DFT results

formula  method  remark  Em(Cl_Ru–V_Ru) along [1-210] [eV]  Em(Cl_Ru–V_Ru) along [10-1-1] [eV]  barrier to chlorine migration by an interstitial or interstitialcy mechanism along [1-210] [eV]  barrier to chlorine migration by an interstitial or interstitialcy mechanism along [10-1-1] [eV]
chlorine diffusion along the (10-12)[1-210] symmetric tilt grain boundary in hexagonal close-packed ruthenium  DFT (PBEsol)  the same calculation in r2SCAN missed its lab check  2.02  2.68  1.04  3.94